Calculated properties

Q: What does transition-state theory on r²SCAN+rVV10 give for the reaction AlHMe2 → AlC2H6* + H* (AlHMe2 = hydridodimethylaluminium) at a full inhibitor layer of (dimethylamino)trimethylsilane (bound by SiMe3(NMe2) + H* → SiC3H9* + C2H7N; 2.8 per nm²), less one molecule per cell, on amorphous SiO2 with 4.1 OH per nm² (1.45 nm² cell, gas at 10 Pa) (remark: not checked against measurements; one patch of a glass that a learned potential made; the product can fall back, so it assumes a further step that takes 1 s; the slab has a lower form; with estimated vibrations)?
A: The log10 of the net rate per site in s⁻¹ at 150 °C, ignoring competing reactions is -0.3, the log10 of the net rate per site in s⁻¹ at 250 °C, ignoring competing reactions is -1.7 and the log10 of the net rate per site in s⁻¹ at 350 °C, ignoring competing reactions is -3.7.

Task: estimate the transition-state theory on optB88-vdW//r²SCAN+rVV10 result for the reaction Si2Cl6 → Si2Cl5* + Cl* at a full inhibitor layer of aniline (bound by aniline → C6H6N* + ½ H2; 5.4 per nm²) on clean Cu(111) surface (1.48 nm² cell, gas at 10 Pa) (remark: not checked against measurements; a surface atom is drawn up, over an unknown barrier; from a constrained structure, not a true saddle; its electronic state is in doubt; the final products' energy is unknown; with estimated vibrations).
Answer: log10 of the net rate per site in s⁻¹ at 250 °C, ignoring competing reactions -32.5, log10 of the net rate per site in s⁻¹ at 400 °C, ignoring competing reactions -25.3 and log10 of the net rate per site in s⁻¹ at 550 °C, ignoring competing reactions -20.6

Task: estimate the transition-state theory on optB88-vdW//r²SCAN+rVV10 result for the reaction MoF6 → MoF5* + F* on aminated (001) surface of monoclinic HfO2 with bridging NH2 and OH densities of 3.8 and 3.8 nm⁻², respectively (1.06 nm² cell, gas at 10 Pa) (remark: r2SCAN+rVV10 missed its lab check on sticking probabilities; includes a surface proton's move; other bonds change too; the product can fall back, so it assumes a further step that takes 1 s; the slab has a lower form).
Answer: log10 of the net rate per site in s⁻¹ at 150 °C, ignoring competing reactions 4.2, log10 of the net rate per site in s⁻¹ at 250 °C, ignoring competing reactions 4.0, log10 of the net rate per site in s⁻¹ at 350 °C, ignoring competing reactions 1.7 and log10 of the net rate per site in s⁻¹ at 450 °C, ignoring competing reactions -0.2

Task: estimate the transition-state theory on r²SCAN+rVV10 result for the reaction Si-H* + Ru(dmbd)(CO)3 → Si-Ru(CO)3(dmbd·H)* (Ru(dmbd)(CO)3 = tricarbonyl(2,3-dimethylbutadiene)ruthenium) on (2×1)-reconstructed Si0.5Ge0.5(100) with each dimer atom capped by one H (1.22 nm² cell, gas at 10 Pa) (remark: this method missed its lab check on sticking probabilities; one random arrangement of the alloy; the product can fall back, so it assumes a further step that takes 1 s; the saddle may be that of another motion; with estimated vibrations).
Answer: log10 of the net rate per site in s⁻¹ at 150 °C, ignoring competing reactions -12.3, log10 of the net rate per site in s⁻¹ at 250 °C, ignoring competing reactions -11.8, log10 of the net rate per site in s⁻¹ at 350 °C, ignoring competing reactions -12.1 and log10 of the net rate per site in s⁻¹ at 450 °C, ignoring competing reactions -12.3